Computed values

- trigonal Co-Ni-Be compound CoNi2Be3 (P-3m1), (10-10) surface, no spin: r2SCAN work function 4.80 eV
- tetragonal silver dichloride (I4_1/amd), (114) surface: r2SCAN+rVV10 work function 6.93 eV
- tetragonal Fe-Ni compound Fe3Ni (P4/mmm), (203) surface: r2SCAN work function 4.64 eV
- Ac2MgIn (Fm-3m), (110) surface: PBEsol work function 3.29 eV
- orthorhombic La2RuN3 (lanthanum ruthenium nitride) (Immm), (013) surface: r2SCAN+rVV10 work function 3.61 eV
- cubic Ca-Pd-Ag compound Ca8Pd7Ag (Pm-3m), (211) surface: PBEsol work function 2.87 eV
- monoclinic FeCr2Te4 (iron chromium telluride) (C2/m), (40-1) surface: r2SCAN work function 4.54 eV
- rhombohedral AgPdAl2O4 (silver palladium aluminum oxide) (R-3m), (10-17) surface: r2SCAN work function 5.07 eV